* SrAgIn (C2/m, no. 12): PBEsol calculated band gap 0.00 eV
* LuFe2Si2 (I4/mmm, no. 139): PBEsol+DMFT calculated band gap 0.00 eV
* rock salt RbCl (Fm-3m, no. 225): HSE06 calculated band gap 6.27 eV [experiment: band gap = 8.2 eV (NaCl type)]
* LiAg3Ge2O6 (P2_1, no. 4): HSE06 calculated band gap 1.84 eV
* ZrTe (P4/nmm, no. 129): optB88-vdW calculated band gap 0.00 eV
* Li2HfCl6 (R-3, no. 148), uniaxial strain ε = -1% along [11-20]: optB88-vdW calculated band gap 4.02 eV
* zinc-blende ZnSe (F-43m), +0.75% uniaxial strain along [110]: PBEsol calculated band gap 1.21 eV [experiment: unstrained ZnSe (F-43m): band gap = 2.82 eV]
* alpha-Bi2O3 (P21/c), at 10 GPa: r²SCAN calculated band gap 2.44 eV [experiment: Bi2O3 (P21/c) at ambient pressure: band gap = 2.8 eV (approximate)]
* hexagonal BN, uniaxial strain ε = +0.75% along [1-100]: GW (G0W0@r2SCAN) calculated band gap 6.04 eV [experiment: unstrained BN (hexagonal, P63/mmc): band gap = 5.9 eV (direct)]
* MgCrO4 (P2_1/c, no. 14): r2SCAN+rVV10 calculated band gap 3.11 eV
* TiSi4TaC6 (P3m1, no. 156), ε_biax = +2.4% in the (10-10) plane: r²SCAN calculated band gap 0.00 eV
* Nb5Ga (P2/m): r2SCAN+D3(BJ) calculated band gap 0.00 eV
* Mg3Cd3Se5Te (P3m1, no. 156), -2.4% strain along the [0001] axis, no transverse cell relaxation: HSE06 calculated band gap 1.48 eV
* MgAu2Se4 (I4_1/a, no. 88): HSE06 calculated band gap 0.73 eV
* HfTiAu2 (P4mm, no. 99), ε_biax = -1.5% in the (001) plane: r2SCAN+D3(BJ)-ATM calculated band gap 0.00 eV
* In2Ga2N3As (Pmm2, no. 25), (010)-plane biaxial strain: +3.6%, cell clamped out of plane: LDA calculated band gap 0.00 eV
* Sr3In2O5Se (P4/mmm, no. 123), in the unit cell of Ba3In2O5Se: HSE12s calculated band gap 1.06 eV
* Hf2Pt3Al (R-3m, no. 166): WC calculated band gap 0.00 eV
* Cs2MoF5 (P4/mmm, no. 123), ε_biax = +0.75% in the (001) plane: LDA (remark: not the ground state) calculated band gap 0.78 eV
* tetragonal KNbO3: HSE06 calculated band gap 2.95 eV
* SrCaO2 (P4/nmm, no. 129), superlattice, 2/2 stacking: RS-DDH calculated band gap 5.79 eV
* Rb2Na2SeTe (P4mm, no. 99): r2SCAN0 calculated band gap 3.72 eV
* TiAl3-type Pd3In (I4/mmm, no. 139), at 7.5 GPa: HSE06 calculated band gap 0.00 eV
* In2Sb2Te3Se3 (Pm, no. 6): HISS calculated band gap 0.59 eV